Crystal	Symmetry	Method	Modulus of rigidity [GPa]	E [GPa]	Poisson's ratio σ	Volumetric mass density [g/cm^3]	Modulus of hydrostatic compression [GPa]	Ranganathan–Ostoja-Starzewski anisotropy index
RuMg$_6$O$_8$	Fm-3m	r²SCAN	100	244	0.22	4.13	145	0.04